Crystal & Space group & Method & Shear modulus [GPa] & Young's modulus [GPa] \\
\hline
monoclinic Y$_{5}$Mo$_{2}$O$_{12}$ & C2/m, No. 12 & r²SCAN & 78 & 203 \\